{"compound": "As1 Pd1 Sr1", "space_group": "No. 194", "system": "cell and coordinates from the r²SCAN meta-GGA", "method": "r2SCAN + Boltzmann transport with a constant relaxation time", "remark": "this method missed its lab check on Hall coefficients for a constant mean free path; so anisotropic that a polycrystal's value can lie far from the mean", "ordinary low-field Hall coefficient R_H for B ∥ a at 295 K (negative for electrons) [×10⁻¹⁰ m³/C]": 2.03, "low-field ordinary R_H (295 K, H ∥ c) [×10⁻¹⁰ m³/C]": 4.52, "orientation-averaged normal Hall coefficient at 295 K (low field, negative for n-type conduction) [×10⁻¹⁰ m³/C]": 2.86}
{"compound": "NiAs-type nickel bismuthide", "system": "cell and coordinates from the r²SCAN meta-GGA", "method": "PBEsol + Boltzmann transport with a constant mean free path", "remark": "the same calculation in r2SCAN missed its lab check", "ordinary low-field Hall coefficient R_H for B ∥ a at 295 K (negative for electrons) [×10⁻¹⁰ m³/C]": -0.676, "low-field ordinary R_H (295 K, H ∥ c) [×10⁻¹⁰ m³/C]": -1.23, "orientation-averaged normal Hall coefficient at 295 K (low field, negative for n-type conduction) [×10⁻¹⁰ m³/C]": -0.862}
{"compound": "L12 TaIr3", "space_group": "No. 221", "system": "cell and coordinates from the r²SCAN meta-GGA", "method": "PBEsol + Boltzmann transport with a constant mean free path", "remark": "the same calculation in r2SCAN missed its lab check", "low-field Hall coefficient R_0 at T = 295 K [×10⁻¹⁰ m³/C]": 0.782}
{"compound": "Ni2 Si1 Zn3", "space_group": "No. 227", "system": "cell and coordinates from the r²SCAN meta-GGA", "method": "PBEsol + Boltzmann transport with a constant mean free path", "remark": "the same calculation in r2SCAN missed its lab check", "low-field Hall coefficient R_0 at T = 295 K [×10⁻¹⁰ m³/C]": 2.19}
{"compound": "LuCoC2", "space_group": "Amm2", "system": "r2SCAN structure, axes a < b < c", "method": "r2SCAN + spin-orbit coupling + Boltzmann transport with a constant relaxation time", "remark": "the same calculation in r2SCAN missed its lab check on Hall coefficients for a constant mean free path; a component's sign depends on the scattering that is assumed; so anisotropic that a polycrystal's value can lie far from the mean", "ordinary low-field Hall coefficient R_H for B ∥ a at 295 K (negative for electrons) [×10⁻¹⁰ m³/C]": 6.34, "ordinary Hall coefficient R_0 at 295 K in a weak field parallel to b (negative for electron-like carriers) [×10⁻¹⁰ m³/C]": -0.393, "low-field ordinary R_H (295 K, H ∥ c) [×10⁻¹⁰ m³/C]": -4.69, "orientation-averaged normal Hall coefficient at 295 K (low field, negative for n-type conduction) [×10⁻¹⁰ m³/C]": 0.420}
{"compound": "MoSi2-type Au2Al", "system": "cell and coordinates from the r²SCAN meta-GGA", "method": "HSE06 + Boltzmann transport with a constant relaxation time", "remark": "the same calculation in r2SCAN missed its lab check on Hall coefficients for a constant mean free path; the lattice has imaginary phonons at 295 K in one or more functionals", "ordinary low-field Hall coefficient R_H for B ∥ a at 295 K (negative for electrons) [×10⁻¹⁰ m³/C]": 0.488, "low-field ordinary R_H (295 K, H ∥ c) [×10⁻¹⁰ m³/C]": 0.416, "orientation-averaged normal Hall coefficient at 295 K (low field, negative for n-type conduction) [×10⁻¹⁰ m³/C]": 0.464}
{"compound": "Ca3Hg2", "space_group": "P4/mbm", "system": "r2SCAN structure", "method": "r2SCAN + spin-orbit coupling + Boltzmann transport with a constant relaxation time", "remark": "the same calculation in r2SCAN missed its lab check on Hall coefficients for a constant mean free path", "ordinary low-field Hall coefficient R_H for B ∥ a at 295 K (negative for electrons) [×10⁻¹⁰ m³/C]": 0.199, "low-field ordinary R_H (295 K, H ∥ c) [×10⁻¹⁰ m³/C]": 11.1, "orientation-averaged normal Hall coefficient at 295 K (low field, negative for n-type conduction) [×10⁻¹⁰ m³/C]": 3.82}
{"compound": "full-Heusler YPd2Pb", "system": "cell and coordinates from the r²SCAN meta-GGA", "method": "PBEsol + Boltzmann transport with a constant mean free path", "remark": "the same calculation in r2SCAN missed its lab check; the lattice has imaginary phonons at 295 K in one or more functionals", "low-field Hall coefficient R_0 at T = 295 K [×10⁻¹⁰ m³/C]": 2.48}
{"compound": "Pb2Bi2Te5", "space_group": "P-3m1", "system": "r2SCAN structure", "method": "LAK + Boltzmann transport with a constant relaxation time", "remark": "the same calculation in r2SCAN missed its lab check on Hall coefficients for a constant mean free path; without dispersion, so weakly bound layers or chains may lie too far apart; its Fermi surface is small, so slight doping could change this greatly; it has a gap, or nearly one, in some functional, so may be no metal; so anisotropic that a polycrystal's value can lie far from the mean", "ordinary low-field Hall coefficient R_H for B ∥ a at 295 K (negative for electrons) [×10⁻¹⁰ m³/C]": 391, "low-field ordinary R_H (295 K, H ∥ c) [×10⁻¹⁰ m³/C]": 200, "orientation-averaged normal Hall coefficient at 295 K (low field, negative for n-type conduction) [×10⁻¹⁰ m³/C]": 328}
{"compound": "Al2 Y1", "space_group": "No. 227", "system": "cell and coordinates from the r²SCAN meta-GGA", "method": "PBEsol + Boltzmann transport with a constant mean free path", "remark": "the same calculation in r2SCAN missed its lab check", "low-field Hall coefficient R_0 at T = 295 K [×10⁻¹⁰ m³/C]": 2.16}
{"compound": "Al2 Si2 Sr3", "space_group": "No. 71", "system": "r2SCAN-relaxed structure, a < b < c", "method": "PBEsol + Boltzmann transport with a constant mean free path", "remark": "the same calculation in r2SCAN missed its lab check; a component's sign depends on the scattering that is assumed; so anisotropic that a polycrystal's value can lie far from the mean", "ordinary low-field Hall coefficient R_H for B ∥ a at 295 K (negative for electrons) [×10⁻¹⁰ m³/C]": -4.31, "ordinary Hall coefficient R_0 at 295 K in a weak field parallel to b (negative for electron-like carriers) [×10⁻¹⁰ m³/C]": -11.0, "low-field ordinary R_H (295 K, H ∥ c) [×10⁻¹⁰ m³/C]": 3.95, "orientation-averaged normal Hall coefficient at 295 K (low field, negative for n-type conduction) [×10⁻¹⁰ m³/C]": -3.79}
{"compound": "B2 Ba1 Ir2", "space_group": "No. 139", "system": "cell and coordinates from the r²SCAN meta-GGA", "method": "r2SCAN + Boltzmann transport with a constant relaxation time", "remark": "this method missed its lab check on Hall coefficients for a constant mean free path", "ordinary low-field Hall coefficient R_H for B ∥ a at 295 K (negative for electrons) [×10⁻¹⁰ m³/C]": -10.3, "low-field ordinary R_H (295 K, H ∥ c) [×10⁻¹⁰ m³/C]": 10.1, "orientation-averaged normal Hall coefficient at 295 K (low field, negative for n-type conduction) [×10⁻¹⁰ m³/C]": -3.47}
{"compound": "milotaite (PdSbSe)", "system": "cell and coordinates from the r²SCAN meta-GGA", "method": "HSE06 + Boltzmann transport with a constant relaxation time", "remark": "the same calculation in r2SCAN missed its lab check on Hall coefficients for a constant mean free path; the mean Hall coefficient's sign depends on the scattering that is assumed", "low-field Hall coefficient R_0 at T = 295 K [×10⁻¹⁰ m³/C]": -8.62}
{"compound": "Co2Si-type dinickel germanide", "system": "at the r2SCAN equilibrium geometry, lattice constants ordered b < a < c", "method": "r2SCAN + spin-orbit coupling + Boltzmann transport with a constant relaxation time", "remark": "the same calculation in r2SCAN missed its lab check on Hall coefficients for a constant mean free path; the mean Hall coefficient's sign depends on the scattering that is assumed", "ordinary low-field Hall coefficient R_H for B ∥ a at 295 K (negative for electrons) [×10⁻¹⁰ m³/C]": 0.932, "ordinary Hall coefficient R_0 at 295 K in a weak field parallel to b (negative for electron-like carriers) [×10⁻¹⁰ m³/C]": -2.65, "low-field ordinary R_H (295 K, H ∥ c) [×10⁻¹⁰ m³/C]": 2.83, "orientation-averaged normal Hall coefficient at 295 K (low field, negative for n-type conduction) [×10⁻¹⁰ m³/C]": 0.372}
{"compound": "Ca1 Pd1 Si1", "space_group": "No. 14", "system": "at the r2SCAN equilibrium geometry, lattice constants ordered b < a < c", "method": "PBEsol + Boltzmann transport with a constant relaxation time", "remark": "the same calculation in r2SCAN missed its lab check on Hall coefficients for a constant mean free path; a component's sign depends on the scattering that is assumed", "orientation-averaged normal Hall coefficient at 295 K (low field, negative for n-type conduction) [×10⁻¹⁰ m³/C]": 5.99}
{"compound": "Mg2Ir5ZnB2", "space_group": "P4/mbm", "system": "r2SCAN structure", "method": "PBEsol + Boltzmann transport with a constant mean free path", "remark": "the same calculation in r2SCAN missed its lab check; a component's sign depends on the scattering that is assumed; so anisotropic that a polycrystal's value can lie far from the mean", "ordinary low-field Hall coefficient R_H for B ∥ a at 295 K (negative for electrons) [×10⁻¹⁰ m³/C]": 2.69, "low-field ordinary R_H (295 K, H ∥ c) [×10⁻¹⁰ m³/C]": -1.05, "orientation-averaged normal Hall coefficient at 295 K (low field, negative for n-type conduction) [×10⁻¹⁰ m³/C]": 1.44}
{"compound": "Nb6Zn7", "space_group": "R-3m", "system": "r2SCAN structure", "method": "HSE06 + Boltzmann transport with a constant relaxation time", "remark": "the same calculation in r2SCAN missed its lab check on Hall coefficients for a constant mean free path", "ordinary low-field Hall coefficient R_H for B ∥ a at 295 K (negative for electrons) [×10⁻¹⁰ m³/C]": 7.38, "low-field ordinary R_H (295 K, H ∥ c) [×10⁻¹⁰ m³/C]": -20.9, "orientation-averaged normal Hall coefficient at 295 K (low field, negative for n-type conduction) [×10⁻¹⁰ m³/C]": -2.05}
{"compound": "Nb2CP MAX phase", "system": "cell and coordinates from the r²SCAN meta-GGA", "method": "r2SCAN + spin-orbit coupling + Boltzmann transport with a constant mean free path", "remark": "the same calculation in r2SCAN missed its lab check", "ordinary low-field Hall coefficient R_H for B ∥ a at 295 K (negative for electrons) [×10⁻¹⁰ m³/C]": -1.31, "low-field ordinary R_H (295 K, H ∥ c) [×10⁻¹⁰ m³/C]": -1.11, "orientation-averaged normal Hall coefficient at 295 K (low field, negative for n-type conduction) [×10⁻¹⁰ m³/C]": -1.24}
{"compound": "Cu3Al", "space_group": "Pmmn", "system": "r2SCAN structure, axes a < c < b", "method": "LAK + Boltzmann transport with a constant relaxation time", "remark": "the same calculation in r2SCAN missed its lab check on Hall coefficients for a constant mean free path", "ordinary low-field Hall coefficient R_H for B ∥ a at 295 K (negative for electrons) [×10⁻¹⁰ m³/C]": 1.59, "ordinary Hall coefficient R_0 at 295 K in a weak field parallel to b (negative for electron-like carriers) [×10⁻¹⁰ m³/C]": 0.112, "low-field ordinary R_H (295 K, H ∥ c) [×10⁻¹⁰ m³/C]": 0.210, "orientation-averaged normal Hall coefficient at 295 K (low field, negative for n-type conduction) [×10⁻¹⁰ m³/C]": 0.637}
{"compound": "C15 KBi2", "system": "cell and coordinates from the r²SCAN meta-GGA", "method": "HSE06 + Boltzmann transport with a constant mean free path", "remark": "the same calculation in r2SCAN missed its lab check; without dispersion, so weakly bound layers or chains may lie too far apart", "low-field Hall coefficient R_0 at T = 295 K [×10⁻¹⁰ m³/C]": -0.641}
{"compound": "LaPd2In", "space_group": "P63/mmc", "system": "r2SCAN structure", "method": "HSE06 + Boltzmann transport with a constant relaxation time", "remark": "the same calculation in r2SCAN missed its lab check on Hall coefficients for a constant mean free path", "ordinary low-field Hall coefficient R_H for B ∥ a at 295 K (negative for electrons) [×10⁻¹⁰ m³/C]": -1.76, "low-field ordinary R_H (295 K, H ∥ c) [×10⁻¹⁰ m³/C]": -1.31, "orientation-averaged normal Hall coefficient at 295 K (low field, negative for n-type conduction) [×10⁻¹⁰ m³/C]": -1.61}
{"compound": "Al1 Nb1 Ni2", "space_group": "No. 225", "system": "cell and coordinates from the r²SCAN meta-GGA", "method": "r2SCAN + Boltzmann transport with a constant mean free path", "remark": "this method missed its lab check; the lattice has imaginary phonons at 295 K in one or more functionals", "low-field Hall coefficient R_0 at T = 295 K [×10⁻¹⁰ m³/C]": 3.01}
{"compound": "niobium", "system": "cell and coordinates from the r²SCAN meta-GGA", "method": "LAK + Boltzmann transport with a constant mean free path", "remark": "the same calculation in r2SCAN missed its lab check", "low-field Hall coefficient R_0 at T = 295 K [×10⁻¹⁰ m³/C]": 0.945}
{"compound": "Ca2Pd2Ga", "space_group": "C2/c", "system": "r2SCAN structure, axes b < c < a", "method": "r2SCAN + spin-orbit coupling + Boltzmann transport with a constant relaxation time", "remark": "the same calculation in r2SCAN missed its lab check on Hall coefficients for a constant mean free path; the mean Hall coefficient's sign depends on the scattering that is assumed; so anisotropic that a polycrystal's value can lie far from the mean", "orientation-averaged normal Hall coefficient at 295 K (low field, negative for n-type conduction) [×10⁻¹⁰ m³/C]": -3.33}